Simulation summary

At the ωB97M-V//ωB97X-D3(BJ) level, the gas-phase reaction Ru(C2H5)Cp(CO)2 + Si(NH2)4 → Ru(NH2)Cp(CO)2 + Si(NH2)3(CH2CH3) (second reactant: a molecular model of an amino group; surface modeled: silicon nitride) (remark: not checked against measurements) shows a 298 K reaction enthalpy of 102.9 kJ/mol, a ΔGr at 1 bar and 100 °C of 88.3 kJ/mol, a ΔGr at 1 bar and 200 °C of 84.9 kJ/mol, a ΔGr at 1 bar and 300 °C of 81.6 kJ/mol and a ΔGr at 1 bar and 400 °C of 78.3 kJ/mol. At the PBE0-D3(BJ) level, the gas-phase reaction Mo((CH3)3CN)2(N(CH3)2)2 → Mo(CH3C(CH3)N)((CH3)3CN)(N(CH3)2)2 + CH3 (remark: not checked against measurements) shows a ΔH_298K of reaction of 254.1 kJ/mol and a reaction entropy change, ΔSr, at 298 K and 1 bar of 192 J/(mol K). According to r2SCAN-D4//ωB97X-D3(BJ), the silyl-transfer reaction TaF₅ + Si₂Cl₆ → Ta(SiCl₃)F₄ + SiCl₃F in the gas phase (remark: not checked against measurements) has a 298 K reaction enthalpy of 39.0 kJ/mol. At the CCSD(T)//PBE0-D3(BJ) level, the gas-phase reaction SbH2(NEt2) → SbH2(NHEt) + C2H4 (remark: not checked against measurements) shows a ΔH_298K for the reaction of 69.3 kJ/mol. At the rev-vdW-DF2//PBE0-D3(BJ) level, the gas-phase reaction CF3CHO → CF3CO + H (remark: not checked against measurements) shows a ΔH_298K of reaction of 378.5 kJ/mol. According to PBE0-D3(BJ), the gas-phase reaction Ti(NEt2)4 + NH3 → Ti(NH2)(NEt2)3 + HNEt2 (remark: not checked against measurements) has a ΔH_298K for the reaction of 0.1 kJ/mol and a ΔS(298 K, 1 bar) for the reaction of 51 J/(mol K). According to ωB97M-V//PBE0-D3(BJ), the gas-phase reaction Si(iPr)F3 → SiHF3 + propene (remark: not checked against measurements) has a ΔH_298K for the reaction of 130.0 kJ/mol, a G(products) − G(reactants) at 298 K and 1 bar of 81 kJ/mol, a G(products) − G(reactants) at 500 K and 1 bar of 47 kJ/mol and a G(products) − G(reactants) at 700 K and 1 bar of 14 kJ/mol. At the r2SCAN+rVV10//PBE0-D3(BJ) level, the gas-phase reaction Cu(P(CH3)3)(acac) → Cu(P(CH3)3) + acac (acac: acetylacetonate) (remark: not checked against measurements) shows a ΔH_298K of reaction of 427.4 kJ/mol. According to PBE0-D3(BJ), the gas-phase reaction AlHI2 → AlI2 + H (remark: not checked against measurements) has a ΔH_298K of reaction of 313.5 kJ/mol and a reaction entropy change, ΔSr, at 298 K and 1 bar of 115 J/(mol K). At the ωB97M(2)//PBE0-D3(BJ) level, the gas-phase reaction SiF2(CH3)2 → SiF2(CH2)(CH3) + H (remark: not checked against measurements) shows a ΔH_298K of reaction of 431.5 kJ/mol. According to PW6B95-D3(BJ)//ωB97X-D3(BJ), the gas-phase silylation RuOF4 + SiH4 → RuO(SiH3)F3 + HF (remark: not checked against measurements; a species has a lower, rearranged form) has a 298 K reaction enthalpy of -108.8 kJ/mol. According to ωB97M-V//ωB97X-D3(BJ), the vapor-phase conversion of TaCl₅ and AlH₃ into TaHCl₄ and AlH₂Cl by exchange of ligands (remark: not checked against measurements) has a 298 K reaction enthalpy of -46.8 kJ/mol, a ΔGr at 1 bar and 100 °C of -57.5 kJ/mol, a ΔGr at 1 bar and 200 °C of -60.6 kJ/mol, a ΔGr at 1 bar and 300 °C of -63.6 kJ/mol and a ΔGr at 1 bar and 400 °C of -66.6 kJ/mol.